Computed values

1. W(NtBu)2(NMe2)2 adsorbed on a free monolayer of WSe2, coverage 0.66 per nm², intact: r2SCAN+rVV10 surface deformation energy 0.00 eV, E(adsorbate in adsorbed geometry) − E(relaxed free adsorbate) 0.01 eV, E_int between the deformed adsorbate and surface -0.82 eV, adsorption energy contribution from nonlocal vdW correlation -0.70 eV
2. OH on GaN(0001) where there are three F to every four outermost Ga atoms, coverage 0.95 per nm², intact: r2SCAN+rVV10 (remark: a self-trapped state could be lower; the gap nearly closes, so it's sensitive to the cell and method; the slab has an unscreened polarization field; a bond of the surface opens) surface deformation energy 1.46 eV, E(adsorbate in adsorbed geometry) − E(relaxed free adsorbate) 0.01 eV, E_int between the deformed adsorbate and surface -3.63 eV, adsorption energy contribution from nonlocal vdW correlation -0.18 eV, change in vibrational zero-point energy (ZPE) due to adsorption 0.15 eV, highest adsorbate harmonic frequency 3784 cm-1
3. atomic nitrogen adsorbed on the GaAs(110) surface with one OH on each topmost Ga atom and one H on each topmost As atom, coverage 0.74 per nm²: r2SCAN+rVV10 (remark: the surface is metastable, as it has a lower form; at best metastable, as a reacted form is lower in r2SCAN+rVV10; a bond of the surface opens) surface deformation energy 2.43 eV, E_int between the deformed adsorbate and surface -5.58 eV, adsorption energy contribution from nonlocal vdW correlation -0.11 eV, change in vibrational zero-point energy (ZPE) due to adsorption 0.10 eV, highest adsorbate harmonic frequency 752 cm-1
4. CoCp2 adsorbed on Si(110), with one H on each top Si atom, coverage 0.80 per nm², intact: r2SCAN+rVV10 surface deformation energy 0.01 eV, E(adsorbate in adsorbed geometry) − E(relaxed free adsorbate) 0.00 eV, E_int between the deformed adsorbate and surface -0.42 eV, adsorption energy contribution from nonlocal vdW correlation -0.28 eV